Computed values

r2SCAN, against HSE06's band edges run on chalcopyrite AgInS2, Fe replacing In finished: acceptor ionization energy = 1.39 eV, ionisation energy of the defect's deepest level with respect to the closer band edge = 0.08 eV
RPBE run on platinum germanide (Pt5Ge2) (space group C2/c, No. 15), (100) slab finished: energy of carbon adsorption with the revised Perdew–Burke–Ernzerhof (RPBE) functional = 3.50 eV